Within LDA, FrAuSe in Cmcm is found to have a mean atomic volume of 37.7 A^3/atom.

HgSc₂SeTe₃ in P1 was studied in PBEsol, where its electron effective mass m* equals 0.40 m0.

Within r2SCAN, PbAgO$_2$ in P4/mmm is found to have a C$_{13}$ of 54.86 GPa, a C$_{33}$ of 121.0 GPa, a C$_{44}$ of 19.80 GPa, a VRH Poisson's ratio of 0.337, a longitudinal wave velocity of the polycrystalline aggregate of 4.145 km/s and a v$_t$ (polycrystal) of 2.053 km/s.

Within HSE06, ZrRhPdAu in Pmmm is found to have a mean atomic volume of 16.2 A^3/atom.

Within HSE06, Sr$_2$NiCuP$_2$ in Amm2 (remark: doubtful) is found to have a density of states N(E) averaged over approximately E$_F$ ± 0.4 eV of 0.218 states/eV per atom.

Within PET-OMat-S+D3(BJ) (machine-learned potential), Al$_5$As$_4$Sb in I$\bar{4}$m2 (-0.5% uniaxial strain parallel to [001]) is found to have a Tr(κ$_L$)/3 at 300 K of 31.99 W/mK, a lattice thermal conductivity κ$_⊥$ (normal to c) at 300 K of 38.23 W/mK and an isotopically pure lattice thermal conductivity κ$_{pure}$ at 300 K, averaged over x, y and z of 32.19 W/mK.

Within optB88-vdW, Au2Te2Se in C2/m is found to have an incompressibility of 74 GPa.

PtN2 in Pa-3 was studied in HSE06, where its calculated E$_g$^dir equals 2.693 eV.

Within HSE06+D3(BJ), Lu$_2$CCl$_2$ in R$\bar{3}$m (under 3 GPa pressure) is found to have a calculated E$_g$^dir of 1.774 eV.

Pt7Ni2 in P-31m (+1.6% biaxial strain in the (11-20) plane) was studied in r2SCAN (remark: without LO-TO splitting), where its highest optical phonon frequency at Γ equals 189 cm⁻¹.

Within r2SCAN, BaSrPt$_2$O$_6$ in Amm2 is found to have a lowest ω$_{opt}$(Γ) (< 0 if imaginary) of 89.21 cm⁻¹.

Within HSE06, ScHf3N4 in Pm-3m is found to have a mean atomic volume of 11.4 A^3/atom.